Simulation summary

| crystal | system | functional | remark | quadrupole coupling eQVzz/h of ²³Na [MHz] | net spin on the atom (in its Voronoi cell) [electrons] |
|---|---|---|---|---|---|
| magnesia | sodium incorporated on the magnesium sublattice next to lithium incorporated on the magnesium sublattice (Na$_{\mathrm{Mg}}$–Li$_{\mathrm{Mg}}$), charge 0, spin 1, about C2v symmetry, nucleus: Na with 6 O at 2.20 to 2.27 Å, part of the defect, 2.27 Å from the atom with the most spin | PBEsol on HSE06 geometries | HSE06, which gave the structure, may spread the hole too far | -1.40 | -0.001 |
| gallium(III) arsenide | sodium incorporated on the gallium sublattice (Na$_{\mathrm{Ga}}$), charge -1, spin 1/2, about C3v symmetry, nucleus: Na with 4 As at 2.65 to 2.68 Å, part of the defect, 2.68 Å from the atom with the most spin | r²SCAN on HSE06 geometries | - | 0.94 | 0.063 |
| α-quartz silicon dioxide | interstitial sodium next to boron incorporated on the silicon sublattice (Na$_{\mathrm{i}}$–B$_{\mathrm{Si}}$), charge -1, spin 1/2, about C1 symmetry, nucleus: Na with 6 O at 2.14 to 2.49 Å, part of the defect, 3.02 Å from the atom with the most spin | PBEsol on HSE06 geometries | this charge is never the stable one | -5.16 | 0.005 |